DFT results

formula; case; method; remark; ΔEB(In 1s, initial state) with respect to the pristine-film In average [eV]; defect-induced initial-state shift in the In 1s binding energy of the same atom [eV]
amorphous In-Ga-Zn-O (In:Ga:Zn = 3:1:2); "In atom (bonded to 6 O; 3.42 Å from the defect) at interstitial H (charge -1; as H on metal; nearest metals Ga at 1.6 Å, In at 2.2 Å, Zn at 3.2 Å, Zn at 3.3 Å and Zn at 3.3 Å)"; r²SCAN; "not checked against measurements; a learned potential made the glass; usually not the lowest form at this charge; without the cell's charged background, about 0.2 eV higher per unit of positive charge; with the core hole its sign may differ"; 0.00; 0.09
amorphous In-Ga-Zn oxide (In:Ga:Zn = 2:2:1); "In atom (bonded to 5 O and 1 H; to 5 O without the defect; 1.90 Å from the defect) at interstitial H (charge -1; as H on metal; nearest metals In at 1.8 Å, In at 1.9 Å, Ga at 2.7 Å, Ga at 3.2 Å and In at 3.4 Å)"; r²SCAN; "not checked against measurements; a learned potential made the glass; usually not the lowest form at this charge; without the cell's charged background, about 0.2 eV higher per unit of positive charge; with the core hole its sign may differ"; -0.02; -0.37
InGaZnO4 in the amorphous phase; "In atom (bonded to 5 O; to 6 O without the defect; 2.50 Å from the defect) at an O vacancy holding two H (charge +2; as one H on metal and a hydroxyl; the missing O was bonded to 1 In, 1 Ga and 1 Zn; nearest metals Zn at 1.9 Å, Ga at 2.0 Å, In at 2.5 Å, Ga at 2.7 Å and Ga at 3.1 Å)"; r²SCAN; "not checked against measurements; a learned potential made the glass; without the cell's charged background, about 0.2 eV higher per unit of positive charge; with the core hole its sign may differ"; 0.40; 0.36
amorphous In-Ga-Zn-O (In:Ga:Zn = 2:1:3); "In atom (with a share of the trapped electrons; neighbours O at 2.08, 2.17, 2.21 and 2.29 Å; nearest metal In at 2.82 Å; 2.67 Å from the defect) at interstitial H (charge -1; as a hydroxyl; nearest metals Zn at 2.4 Å, Ga at 2.5 Å, In at 2.7 Å, In at 2.7 Å and In at 2.7 Å)"; r²SCAN; "not checked against measurements; a learned potential made the glass; metals trap two of the electrons, and in HSE06 such forms are almost never as stable as charge +1; includes a lasting rearrangement of the glass; without the cell's charged background, about 0.2 eV higher per unit of positive charge; with the core hole its sign may differ"; 0.42; 0.60
In2O3 in the amorphous phase; "In atom (bonded to 5 O; 3.20 Å from the defect) at interstitial H (charge +1; as a hydroxyl; nearest metals In at 2.6 Å, In at 2.6 Å, In at 2.9 Å, In at 3.0 Å and In at 3.2 Å)"; r²SCAN; "not checked against measurements; a learned potential made the glass; without the cell's charged background, about 0.2 eV higher per unit of positive charge; with the core hole its sign may differ"; -0.07; 0.01
indium zinc oxide (amorphous, 5 In per 1 Zn); "In atom (neighbours O at 2.01, 2.04, 2.09 and 2.10 Å; nearest metal In at 3.16 Å; 2.5 Å from the defect) at interstitial H (charge +1; as a hydroxyl; nearest metals In at 2.5 Å, In at 2.7 Å, In at 2.8 Å, In at 2.8 Å and In at 2.9 Å)"; r²SCAN; "not checked against measurements; a learned potential made the glass; without the cell's charged background, about 0.2 eV higher per unit of positive charge; with the core hole its sign may differ"; 0.14; 0.32
amorphous In-Ga-Zn-O (In:Ga:Zn = 2:1:1); "In atom (bonded to 5 O; 2.57 Å from the defect) at an O vacancy holding one H (charge +1; as H on metal; the missing O was bonded to 2 In and 2 Zn; nearest metals Zn at 1.8 Å, Zn at 2.0 Å, In at 2.3 Å, In at 2.6 Å and Ga at 3.4 Å)"; r²SCAN; "not checked against measurements; a learned potential made the glass; without the cell's charged background, about 0.2 eV higher per unit of positive charge; with the core hole its sign may differ"; 0.45; 0.31
amorphous In-Ga-Zn-O (In:Ga:Zn = 10:1:1); "In atom (bonded to 6 O; 3.53 Å from the defect) at interstitial H (charge -1; as a hydroxyl; nearest metals In at 2.5 Å, In at 2.8 Å, In at 2.8 Å, Ga at 2.8 Å and Zn at 2.9 Å)"; r²SCAN; "not checked against measurements; a learned potential made the glass; it may ionize in a larger cell; metals trap two of the electrons, and in HSE06 such forms are almost never as stable as charge +1; includes a lasting rearrangement of the glass; without the cell's charged background, about 0.2 eV higher per unit of positive charge; with the core hole its sign may differ"; -0.21; -0.07
amorphous In-Ga-Zn-O (In:Ga:Zn = 4:2:3); "In atom (bonded to 5 O; 3.68 Å from the defect) at interstitial H (charge -1; as a hydroxyl; nearest metals Zn at 2.3 Å, Zn at 2.5 Å, Zn at 2.7 Å, In at 2.7 Å and In at 2.8 Å)"; r²SCAN; "not checked against measurements; a learned potential made the glass; it may ionize in a larger cell; metals trap two of the electrons, and in HSE06 such forms are almost never as stable as charge +1; without the cell's charged background, about 0.2 eV higher per unit of positive charge; with the core hole its sign may differ"; 0.22; 0.00
amorphous In-Zn oxide (In:Zn = 1:2); "In atom (bonded to 6 O; 2.47 Å from the defect) at interstitial H (charge -1; as H on metal; nearest metals Zn at 1.6 Å, In at 2.3 Å, In at 2.5 Å, Zn at 2.8 Å and In at 3.1 Å)"; r²SCAN; "not checked against measurements; a learned potential made the glass; the structure isn't a minimum in HSE06; usually not the lowest form at this charge; includes a lasting rearrangement of the glass; without the cell's charged background, about 0.2 eV higher per unit of positive charge; with the core hole its sign may differ"; 0.32; 0.06
amorphous In-Ga-Zn-O (In:Ga:Zn = 5:1:6); "In atom (bonded to 5 O; to 6 O without the defect; 2.67 Å from the defect) at an O vacancy (charge +2; the missing O was bonded to 2 In and 2 Zn; nearest metals In at 2.5 Å, Zn at 2.6 Å, Zn at 2.6 Å, Zn at 2.6 Å and In at 2.7 Å)"; r²SCAN; "not checked against measurements; a learned potential made the glass; without the cell's charged background, about 0.2 eV higher per unit of positive charge; with the core hole its sign may differ"; 0.25; 0.08
amorphous In-Ga-Zn-O (In:Ga:Zn = 2:1:2); "In atom (bonded to 5 O; 3.55 Å from the defect) at interstitial H (charge -1; as H on metal; nearest metals Zn at 1.8 Å, In at 1.9 Å, Zn at 2.4 Å, In at 3.3 Å and Zn at 3.4 Å)"; r²SCAN; "not checked against measurements; a learned potential made the glass; usually not the lowest form at this charge; without the cell's charged background, about 0.2 eV higher per unit of positive charge; with the core hole its sign may differ"; 0.15; 0.09